According to DD-r²SCANH, CCl₂N₂Yb₂ in C2/m (remark: 4f levels left out) has a computed band gap of 7.40 eV.